Formula & System & Functional & Remark & Result \\
\hline
α-cristobalite SiO2(101) with 4.9 single silanols per nm² & etch step (*O)3SiH + H2O(g) → (*O)2SiH(OH) + *OH (H2O breaking the Si-O back bond), 1.63 nm² cell & transition-state theory on RPBE//r²SCAN+rVV10 & r2SCAN+rVV10 missed its lab check on barriers & log10 of the rate per vacant site in s⁻¹ for barrier crossing from the gas phase, 1 Torr and 25 °C -23.6; log10 of the rate per vacant site in s⁻¹ for barrier crossing from the gas phase, 1 Torr and 250 °C -12.6; log10 of the rate per vacant site in s⁻¹ for barrier crossing from the gas phase, 1 Torr and 600 °C -6.6; log10 of the first-order rate constant in s⁻¹ for reaction of the adsorbed reactant at 25 °C -18.4; log10 of the first-order rate constant in s⁻¹ for reaction of the adsorbed reactant at 250 °C -5.3; log10 of the first-order rate constant in s⁻¹ for reaction of the adsorbed reactant at 600 °C 1.6 \\
otherwise hydrogen-covered silicon (001)-(2×1) surface with SB steps in the rebonded configuration & reaction Si3H8(g) → SiH(SiH3)2* + H* (dissociative adsorption) at the two atoms of the upper terrace's last dimer (bare Si and bare Si), 4.73 nm² cell & transition-state theory on HSE06-D3(BJ)//r²SCAN+rVV10 & r2SCAN+rVV10 missed its lab check on barriers & log₁₀ of the rate of crossing the barrier from the gas, per free site, in s⁻¹, at p = 1 Torr and T = 400 °C 3.6; log₁₀ of the rate of crossing the barrier from the gas, per free site, in s⁻¹, at p = 1 Torr and T = 600 °C 2.9; log₁₀ of the rate of crossing the barrier from the gas, per free site, in s⁻¹, at p = 1 Torr and T = 800 °C 2.6; log₁₀ of the rate of crossing the barrier from the gas, per free site, in s⁻¹, at p = 1 Torr and T = 1000 °C 2.4; log₁₀ of the first-order rate constant for reaction from the adsorbed state, in s⁻¹, at 400 °C 10.5; log₁₀ of the first-order rate constant for reaction from the adsorbed state, in s⁻¹, at 600 °C 10.9 \\
Ge(001) surface with a 2×1 surface unit cell and H termination & reaction SiH4(g) + H* → SiH3* + H2(g) (exchange with a surface group; the molecule's Si atom gives one of its own H atoms to the leaving group, and takes the surface's) at a surface Ge atom, 2.56 nm² cell & transition-state theory on rev-vdW-DF2//r²SCAN+rVV10 & not checked against measurements & log₁₀ of the rate of crossing the barrier from the gas, per free site, in s⁻¹, at p = 1 Torr and T = 300 °C -13.0; log₁₀ of the rate of crossing the barrier from the gas, per free site, in s⁻¹, at p = 1 Torr and T = 400 °C -10.2; log₁₀ of the rate of crossing the barrier from the gas, per free site, in s⁻¹, at p = 1 Torr and T = 500 °C -8.1; log₁₀ of the first-order rate constant for reaction from the adsorbed state, in s⁻¹, at 300 °C -5.4 \\
(0001)-oriented β-Si$_3$N$_4$ covered by NH$_2$ and NH species at respective areal densities of 6.0 and 6.0 per nm² & etch step (*N)2(*NH)Si(CF3) + HCl(g) → (*N)2(*NH)SiCl + CHF3(g) (HCl replacing CF3), 1.50 nm² cell & transition-state theory on RPBE//r²SCAN+rVV10 & r2SCAN+rVV10 missed its lab check on barriers & base-10 logarithm of the reaction rate in s⁻¹ per unoccupied site, starting from the gaseous reactant at 1 Torr and 25 °C -34.5; base-10 logarithm of the reaction rate in s⁻¹ per unoccupied site, starting from the gaseous reactant at 1 Torr and 250 °C -18.3; base-10 logarithm of the reaction rate in s⁻¹ per unoccupied site, starting from the gaseous reactant at 1 Torr and 600 °C -9.6 \\
Si(001) surface with a 2×1 surface unit cell and Cl termination & reaction PH3(g) + Cl* → PH2* + HCl(g) (exchange with a surface group; the two bonds swap partners) at a surface Ge atom next to Ge, 2.36 nm² cell & transition-state theory on r²SCAN+rVV10 & not checked against measurements & log₁₀ of the rate of crossing the barrier from the gas, per free site, in s⁻¹, at p = 1 Torr and T = 400 °C -1.8; log₁₀ of the rate of crossing the barrier from the gas, per free site, in s⁻¹, at p = 1 Torr and T = 600 °C -0.8; log₁₀ of the rate of crossing the barrier from the gas, per free site, in s⁻¹, at p = 1 Torr and T = 800 °C -0.1; log₁₀ of the rate of crossing the barrier from the gas, per free site, in s⁻¹, at p = 1 Torr and T = 1000 °C 0.4 \\
H-terminated Si(001)-(2×1) apart from the reaction site, with one C atom in the nearest equivalent top-layer site not bonded to the reaction site & reaction Ge2H6(g) → GeH3* + GeH3* (dissociative adsorption) at the two atoms of one dimer (bare Si and bare Si), 2.36 nm² cell & transition-state theory on RPBE//r²SCAN+rVV10 & r2SCAN+rVV10 missed its lab check on barriers; a lower path may exist & log₁₀ of the rate of crossing the barrier from the gas, per free site, in s⁻¹, at p = 1 Torr and T = 400 °C -2.5; log₁₀ of the rate of crossing the barrier from the gas, per free site, in s⁻¹, at p = 1 Torr and T = 600 °C -1.5; log₁₀ of the rate of crossing the barrier from the gas, per free site, in s⁻¹, at p = 1 Torr and T = 800 °C -0.8; log₁₀ of the rate of crossing the barrier from the gas, per free site, in s⁻¹, at p = 1 Torr and T = 1000 °C -0.3 \\
hydroxylated monoclinic ZrO2(-111), with 2.3 terminal OH, 2.3 bridging OH and 2.3 H2O per nm² & reaction O-H* + GaMe3 → O-GaMe2* + CH4 (first ligand exchange), 1.33 nm² cell & transition-state theory on ωB97M-V//r²SCAN+rVV10 & r2SCAN+rVV10 missed its lab check on barriers & log₁₀ of the rate of crossing the barrier from the gas, per free site, in s⁻¹, at p = 1 Torr and T = 200 °C 2.0; log₁₀ of the rate of crossing the barrier from the gas, per free site, in s⁻¹, at p = 1 Torr and T = 300 °C 1.6; log₁₀ of the rate of crossing the barrier from the gas, per free site, in s⁻¹, at p = 1 Torr and T = 400 °C 1.3 \\
clean Ge(001)-(2×1) & reaction SiH4(g) → SiH3* + H* (dissociative adsorption; SiH3 goes to the Ge atom and H to the Ga atom) at the two atoms of one dimer (bare Ge and bare Ga), 2.56 nm² cell & transition-state theory on rev-vdW-DF2//r²SCAN+rVV10 & r2SCAN+rVV10 missed its lab check on barriers & log₁₀ of the rate of crossing the barrier from the gas, per free site, in s⁻¹, at p = 1 Torr and T = 300 °C -2.0; log₁₀ of the rate of crossing the barrier from the gas, per free site, in s⁻¹, at p = 1 Torr and T = 400 °C -1.2; log₁₀ of the rate of crossing the barrier from the gas, per free site, in s⁻¹, at p = 1 Torr and T = 500 °C -0.6; log₁₀ of the first-order rate constant for reaction from the adsorbed state, in s⁻¹, at 300 °C 5.1; log₁₀ of the first-order rate constant for reaction from the adsorbed state, in s⁻¹, at 400 °C 6.1; log₁₀ of the first-order rate constant for reaction from the adsorbed state, in s⁻¹, at 500 °C 6.9 \\